[MACE-MPA-0 (machine-learned potential)] CrMoC2 (P-6m2): compression modulus = 328 GPa